substitution step from [Ta(O2)(OH)3(H2O)2] + H2O2 to [Ta(O2)2(OH)(H2O)3] + H2O in water, ligand, in any protonation state: peroxide by DLPNO-CCSD(T)/CBS//B3LYP-D4 plus ωB97M-V/SMD solvation with no outer waters (remark: not checked against measurements, and ωB97M-V/SMD's mean absolute error on binding constants is 8.1 log units) -> log10 of the equilibrium constant at 25 °C 2.1
binding of neutral C2H4O2 to [Ti(OH)4(H2O)2] in water yielding [Ti(C2H3O2)(OH)3(H2O)] and 2 H2O, ligand, in any protonation state: acetate by r²SCAN-D4/SMD//B3LYP-D4 with 12 explicit outer waters (remark: not checked against measurements, and ωB97M-V/SMD's mean absolute error on binding constants is 1.8 log units) -> log10 of the equilibrium constant at 25 °C 5.0